Simulation summary

[LC-ωPBE] an N dangling bond (backed by two Si) near the interface of Si2N2O on Si(001), 0.9 Å into the amorphous Si2N2O from interface 1, total charge 0, reaction: N• + H2 → N-H + H (remark: one path at one site in one model; the dangling bond's spin starts on another atom; the released atom ends up bonded, not free; an end point may not be fully relaxed; more than one step, with one saddle converged; not checked against measurements): forward reaction barrier = 1.08 eV
[ωB97M-V/SMD//B3LYP-D4 with no outer waters] aqueous F⁻ association ([CuF2(H2O)4] + F⁻ = [CuF3(H2O)]⁻ + 3 H2O) (remark: this method missed its lab check; the method's mean absolute error on like measurements is 8.1 log units): binding constant expressed as log10 K at 25 °C = 11.0, ΔrG⦵(25 °C) = -62.9 kJ mol⁻¹